Compound; Space group; Functional; Cell volume per atom [Å^3/atom]
RhMnGeO₆; P4₂nm; r2SCAN+U; 10